Simulation summary

trigonal MnReAsO₇ (space group P3̄) by r²SCAN+U+rVV10 → largest atomic magnetic moment 4.19 Bohr magnetons, volume magnetization μ0M 0.00 T, energy change from FM to the most stable non-FM ordering -5 meV per magnetic atom
monoclinic CaHf₂ZrN₄ (space group P2/m) by r²SCAN → shear modulus 171 GPa, Young's modulus 410 GPa
SrNd2Ga2O7 (space group P21/c) by r²SCAN → shear modulus 44 GPa, Young's modulus 115 GPa
orthorhombic ScGa₃O₆(011) surface (space group Pna2₁) by r²SCAN → E_surf 1.1 J/m²
triclinic Cs₂La₄Th₂Ge₅Se₇ (space group P1) by GGA-PBEsol → computed VBM–CBM gap 0.0 eV
Pd6PbTe (space group Fm-3m) by r²SCAN → shear modulus 37 GPa, Young's modulus 101 GPa
CuAl3O6 (space group R3) by r²SCAN+U → volumetric mass density 4.57 g cm⁻³, E_hull (compound itself excluded from the hull) 57 meV/atom
YGa (space group Cmcm) by r²SCAN → shear modulus 49 GPa, Young's modulus 121 GPa
Al2BiSb (space group P-4m2) by r²SCAN → net magnetic moment μ 0.0 μB per atom
trigonal NaRh₃Ga₂ (space group P3̄m1) by r²SCAN → E_form -0.4 eV per atom
rhombohedral GaSiS(0001) surface (space group R3̄m) by r²SCAN+rVV10 → E_surf 0.1 J/m²
hexagonal MgW₂CN₂ (space group P6₃/mmc) by r²SCAN → volumetric mass density 12.04 g cm⁻³, E_hull (compound itself excluded from the hull) 0 meV/atom, E_coh per atom 6.58 eV per atom, DOS(EF) 0.05 per eV per atom